With DFT (PBEsol), we obtain for CuAu-ordered CuInS2 (P-4m2) a shear modulus (Hill average) of 26.43 GPa, a Young's modulus (Hill average) of 71.10 GPa, an elastic constant C11 of 124.1 GPa, an elastic constant C12 of 41.70 GPa and an elastic constant C13 of 65.01 GPa.
Calculations on monoclinic Al₂Ga₂InP₃Sb₂ (C2, no. 5) with SevenNet-0+D3(BJ) (machine-learned potential) yield a shear modulus (Hill average) of 20.91 GPa, a Young's modulus (Hill average) of 56.51 GPa, a highest zone-centre vibration of the computed cell of 384.4 cm⁻¹, an energy of mixing from In3Al2P3Sb2 and Ga3Al2P3Sb2 in the Imm2 structure of 4.309 meV/atom, a Poisson's ratio (Hill average) of 0.352 and a Vickers hardness (empirical estimate) of 3.157 GPa.
With PET-OMAD-S (machine-learned potential), we obtain for Sc4Zn3Al (R-3m) a shear modulus (Hill average) of 42.47 GPa, a Young's modulus (Hill average) of 107.2 GPa, an elastic constant C11 of 151.4 GPa, an elastic constant C12 of 46.09 GPa, an elastic constant C13 of 27.37 GPa and an elastic constant C33 of 170.3 GPa.
Calculations on tetragonal NiCu₂Ti₅ (I4/mmm, no. 139) with DFT (PBEsol) yield a shear modulus (Hill average) of 26.98 GPa, a Young's modulus (Hill average) of 76.12 GPa, a highest zone-centre vibration of the computed cell of 256.1 cm⁻¹, a Poisson's ratio (Hill average) of 0.411, a longitudinal speed of sound in a polycrystal of 5.345 km/s and a transverse speed of sound in a polycrystal of 2.082 km/s.
Calculations on monoclinic AlGa₂In₃P₄Sb₂ (Cm, no. 8) with PET-MAD-S 1.6 (machine-learned potential) yield a shear modulus (Hill average) of 31.29 GPa, a Young's modulus (Hill average) of 79.83 GPa, a highest zone-centre vibration of the computed cell of 406.0 cm⁻¹, an energy of mixing from In5AlP4Sb2 and Ga5AlP4Sb2 in the Cm structure of 23.19 meV/atom, a Poisson's ratio (Hill average) of 0.275 and a Vickers hardness (empirical estimate) of 4.725 GPa.
Calculations on tetragonal SnSr₄P (P4/mmm, no. 123) with SevenNet-0 (machine-learned potential) yield a shear modulus (Hill average) of 8.94 GPa, a Young's modulus (Hill average) of 24.36 GPa, an elastic constant C11 of 41.94 GPa, an elastic constant C12 of 27.30 GPa, an elastic constant C13 of 18.04 GPa and an elastic constant C33 of 56.19 GPa.
With PET-OMAD-S (machine-learned potential), we obtain for hexagonal Al₂InC (P6₃/mmc, no. 194) a shear modulus (Hill average) of 37.30 GPa, a Young's modulus (Hill average) of 100.0 GPa, an elastic constant C11 of 230.9 GPa, an elastic constant C12 of 91.74 GPa, an elastic constant C13 of 14.79 GPa and an elastic constant C33 of 245.9 GPa.
With MACE-MPA-0 (machine-learned potential), we obtain for Zr2Ta3Ir (P63/mmc) a shear modulus (Hill average) of 59.55 GPa, a Young's modulus (Hill average) of 159.1 GPa, an elastic constant C11 of 234.0 GPa, an elastic constant C12 of 103.0 GPa, an elastic constant C13 of 133.4 GPa and an elastic constant C33 of 248.4 GPa.
Calculations on orthorhombic Bi₂SeSCl₂ (Pmc2₁, no. 26) with PET-OMat-S+D3(BJ) (machine-learned potential) yield a shear modulus (Hill average) of 9.67 GPa, a Young's modulus (Hill average) of 25.49 GPa, a highest zone-centre vibration of the computed cell of 269.4 cm⁻¹ and a Poisson's ratio (Hill average) of 0.319.
Calculations on rhombohedral Al₅CuNi₂ (R3m, no. 160) with MACE-MPA-0 (machine-learned potential) yield a shear modulus (Hill average) of 37.67 GPa, a Young's modulus (Hill average) of 100.9 GPa, an elastic constant C11 of 136.5 GPa, an elastic constant C12 of 83.60 GPa, an elastic constant C13 of 75.99 GPa and an elastic constant C33 of 207.3 GPa.
Calculations on tetragonal Pd₄Ti₄ZrHf₃ (I4mm, no. 107) with PET-OMat-S (machine-learned potential) yield a shear modulus (Hill average) of 49.67 GPa, a Young's modulus (Hill average) of 132.3 GPa, a highest zone-centre vibration of the computed cell of 259.1 cm⁻¹, an energy of mixing from ZrTiPd and HfTiPd in the P4/mmm structure of 0.527 meV/atom, a Poisson's ratio (Hill average) of 0.332 and a longitudinal speed of sound in a polycrystal of 4.533 km/s.
Calculations on monoclinic Cd₂K₂F₂Br₃Cl (Pm, no. 6) with SevenNet-0+D3(BJ) (machine-learned potential) yield a shear modulus (Hill average) of 4.19 GPa, a Young's modulus (Hill average) of 11.62 GPa, a highest zone-centre vibration of the computed cell of 347.1 cm⁻¹, a Poisson's ratio (Hill average) of 0.386, a longitudinal speed of sound in a polycrystal of 2.480 km/s and a transverse speed of sound in a polycrystal of 1.070 km/s.
Calculations on tetragonal GaZn₂Co₂ (P4/mbm, no. 127) with PET-OMat-S (machine-learned potential) yield a shear modulus (Hill average) of 55.13 GPa, a Young's modulus (Hill average) of 144.5 GPa, an elastic constant C11 of 201.5 GPa, an elastic constant C12 of 126.2 GPa, an elastic constant C13 of 85.51 GPa and an elastic constant C33 of 165.7 GPa.
Calculations on cubic PtAl₂In₆O₈ (Fm-3m, no. 225) with r2SCAN meta-GGA yield a shear modulus (Hill average) of 63.18 GPa, a Young's modulus (Hill average) of 165.9 GPa, an elastic constant C11 of 266.4 GPa, an elastic constant C12 of 88.48 GPa, an elastic constant C44 of 50.09 GPa and a Poisson's ratio (Hill average) of 0.313.
With PET-OMat-S (machine-learned potential), we obtain for tetragonal BiIn₂Ti₅ (I4/mmm, no. 139) a shear modulus (Hill average) of 41.18 GPa, a Young's modulus (Hill average) of 108.5 GPa, an elastic constant C11 of 129.3 GPa, an elastic constant C12 of 83.15 GPa, an elastic constant C13 of 86.94 GPa and an elastic constant C33 of 116.2 GPa.
With PET-OMAD-S (machine-learned potential), we obtain for orthorhombic Al₆P₂As₃Sb (Pmm2, no. 25) a shear modulus (Hill average) of 35.84 GPa, a Young's modulus (Hill average) of 91.53 GPa, a highest zone-centre vibration of the computed cell of 425.0 cm⁻¹, a Poisson's ratio (Hill average) of 0.277, a Vickers hardness (empirical estimate) of 5.411 GPa and a longitudinal speed of sound in a polycrystal of 5.809 km/s.